Within r2SCAN+rVV10, Si substituting for Zn in ZnTe is found to have a silicon Bader net charge at a total defect charge of -2 of 0.20 e.